DFT results

Q: What does r2SCAN+rVV10 give for a free-standing (101)-oriented anatase TiO2 film (I41/amd, 6 cation layers thick) (2×1 cell, bare faces, 2 nitrogen in place of oxygen and 1 oxygen vacancy per 39 Å² cell, dopants in the second cation layer) (remark: not checked against measurements)?
A: The mean N–cation coordination number is 3, the mean N bond distance is 1.875 angstrom, the mean net atomic charge of N from Bader analysis is -1.36 e, the shortest N–N distance is 2.52 angstrom, the minimum distance between N and the oxygen vacancy is 2.23 angstrom and the mean bond-vector change far from the dopant atoms is 0.01 angstrom.

Q: What does r2SCAN+rVV10 give for a freestanding ZrO2 membrane with (001) faces and 6 cation layers, derived from the antipolar orthorhombic Pbca polymorph (indexed on a 10.1 × 5.3 × 5.1 Å cell, bare, doped with 2 N for O and 1 O vacancy per 53 Å² cell, dopants in the second cation layer) (remark: not checked against measurements; includes a lasting rearrangement of the host; includes a move of the O vacancy to the surface)?
A: The mean N–cation coordination number is 4, the mean N bond distance is 2.135 angstrom, the mean net atomic charge of N from Bader analysis is -1.69 e, the shortest N–N distance is 3.55 angstrom, the minimum distance between N and the oxygen vacancy is 4.62 angstrom and the mean bond-vector change far from the dopant atoms is 0.08 angstrom.